Calculated properties

Calculations on CoPtNiAl [R3m] with EAM (force field) (remark: doubtful: it relaxed to a cell whose proportions differ from the given one's by over 8%; without LO-TO splitting) yield a highest optical phonon frequency at Γ of 303 cm^-1.
With DFT-PBEsol, we obtain for RhIrLaAs₂ [P4/nmm, tetragonal] (remark: without LO-TO splitting) a highest optical phonon frequency at Γ of 266 cm^-1.
With DFT-PBEsol, we obtain for NbTi₄N₄ [I4/m, tetragonal] (remark: without LO-TO splitting) a highest optical phonon frequency at Γ of 616 cm^-1.
Calculations on Ga₂AuIrLa [P4/nmm, tetragonal] with MACE-MPA-0 (machine-learned potential) (remark: without LO-TO splitting) yield a highest optical phonon frequency at Γ of 212 cm^-1.
With PET-OMAD-S (machine-learned potential), we obtain for Hf₄SbAsP₂ [P-6m2, hexagonal] (remark: without LO-TO splitting) a highest optical phonon frequency at Γ of 384 cm^-1.
With DFT-PBEsol, we obtain for Sc₂S₂Te [Immm, orthorhombic] (remark: without LO-TO splitting) a highest optical phonon frequency at Γ of 331 cm^-1.
With DFT-PBEsol, we obtain for AuRbS₂ [Cmcm, orthorhombic] (remark: without LO-TO splitting) a highest optical phonon frequency at Γ of 349 cm^-1.
Calculations on PtZrGe [P6₃mc, hexagonal] with SevenNet-0 (machine-learned potential) (remark: without LO-TO splitting) yield a highest optical phonon frequency at Γ of 203 cm^-1.
With SevenNet-0 (machine-learned potential), we obtain for PdAuIn [R-3m] (remark: without LO-TO splitting) a highest optical phonon frequency at Γ of 174 cm^-1.
With PET-MAD-S 1.6 (machine-learned potential), we obtain for Ca₄N₂BrI [R-3m, rhombohedral] (remark: without LO-TO splitting) a highest optical phonon frequency at Γ of 493 cm^-1.
With DFT-PBEsol, we obtain for AgCo₅Ti₄ [P4/mmm, tetragonal] (remark: without LO-TO splitting) a highest optical phonon frequency at Γ of 336 cm^-1.
With DFT-PBEsol, we obtain for Mg2Ti4CN [P-3m1] (remark: without LO-TO splitting) a highest optical phonon frequency at Γ of 659 cm^-1.
With DFT-PBEsol, we obtain for NiCuF6 [R-3] (remark: without LO-TO splitting) a highest optical phonon frequency at Γ of 572 cm^-1.
With PET-OMAD-S (machine-learned potential), we obtain for SnZn₃Y₄ [R-3m, rhombohedral] (remark: without LO-TO splitting) a highest optical phonon frequency at Γ of 171 cm^-1.
Calculations on Y2Ga2Se [R-3m] with SevenNet-0 (machine-learned potential) (remark: without LO-TO splitting) yield a highest optical phonon frequency at Γ of 214 cm^-1.
Calculations on Al₂VHf₃C₂ [P3m1, trigonal] with PET-OMat-S (machine-learned potential) (remark: without LO-TO splitting) yield a highest optical phonon frequency at Γ of 623 cm^-1.
Calculations on ZnCo₂Y₂ [Immm, orthorhombic] with DFT-PBEsol (remark: without LO-TO splitting) yield a highest optical phonon frequency at Γ of 224 cm^-1.
With PET-OMAD-S (machine-learned potential), we obtain for Bi₅Ga₂Ba₅ [C2/m, monoclinic] (remark: without LO-TO splitting) a highest optical phonon frequency at Γ of 165 cm^-1.
Calculations on Mg3YZn3 [P63/m] with PET-OMat-S (machine-learned potential) (remark: without LO-TO splitting) yield a highest optical phonon frequency at Γ of 247 cm^-1.
Calculations on RhLaSiN [P4/nmm, tetragonal] with SevenNet-l3i5 (machine-learned potential) (remark: without LO-TO splitting) yield a highest optical phonon frequency at Γ of 661 cm^-1.
Calculations on HgCd₃S₂Te₂ [P3m1, trigonal] with DFT-PBEsol (remark: without LO-TO splitting) yield a highest optical phonon frequency at Γ of 273 cm^-1.
Calculations on Sn₃Pt₂RhLa₃ [P-62m, hexagonal] with DFT-PBEsol (remark: without LO-TO splitting) yield a highest optical phonon frequency at Γ of 192 cm^-1.
Calculations on InSc₂YN₄ [Imma, orthorhombic] with DFT-PBEsol (remark: without LO-TO splitting) yield a highest optical phonon frequency at Γ of 611 cm^-1.
With DFT-PBEsol, we obtain for Li₂KSb [Pmmn, orthorhombic] (remark: without LO-TO splitting) a highest optical phonon frequency at Γ of 397 cm^-1.
With MACE-MPA-0+D3(BJ) (machine-learned potential), we obtain for WMo2Se6 [Cm] (remark: without LO-TO splitting) a highest optical phonon frequency at Γ of 329 cm^-1.
With DFT-PBEsol, we obtain for Sn₂AgMgSr [I-4m2, tetragonal] (remark: without LO-TO splitting) a highest optical phonon frequency at Γ of 238 cm^-1.
Calculations on Ir₂YP₂ [P4/nmm, tetragonal] with PET-MAD-S 1.6 (machine-learned potential) (remark: without LO-TO splitting) yield a highest optical phonon frequency at Γ of 399 cm^-1.
Calculations on Ag₂Ba₂AsSb [P-6m2, hexagonal] with DFT-PBEsol (remark: without LO-TO splitting) yield a highest optical phonon frequency at Γ of 170 cm^-1.
Calculations on ZrPbO4 [I41/a] with DFT-PBEsol (remark: without LO-TO splitting) yield a highest optical phonon frequency at Γ of 640 cm^-1.
Calculations on ZrYSe₃ [P2₁/m, monoclinic] with PET-MAD-S 1.6 (machine-learned potential) (remark: without LO-TO splitting) yield a highest optical phonon frequency at Γ of 232 cm^-1.
With DFT-PBEsol, we obtain for AlNiRhY₂ [Imm2, orthorhombic] (remark: without LO-TO splitting) a highest optical phonon frequency at Γ of 320 cm^-1.
With MACE-MPA-0 (machine-learned potential), we obtain for Ba2Cu3O5 [Immm] (remark: without LO-TO splitting) a highest optical phonon frequency at Γ of 477 cm^-1.